Simulation summary

crystal & case & method & remark & result \\
\hline
AlCl3 on an unpassivated Si(100) wafer surface, p(2×2) with buckled dimers & 0.85 intact molecules per nm² & rev-vdW-DF2//r2SCAN+rVV10 & the same calculation in r2SCAN+rVV10 missed its lab check & adsorption energy with respect to 1/2 Al2Cl6(g) -1.43 eV \\
tetragonal (P42/nmc) ZrO2 with Ga on 12.5% of the cation sites and Nb on 12.5% of the cation sites & stress-free, one quasi-random Zr24Ga4Nb4O64 cell & r2SCAN+rVV10 & the tetragonal cell is distorted, and is tetragonal only on average & Q_Bader(Ga), mean 2.01 e; Q_Bader(Zr), mean 2.69 e; Q_Bader(Nb), mean 2.87 e; Q_Bader(O), mean -1.31 e \\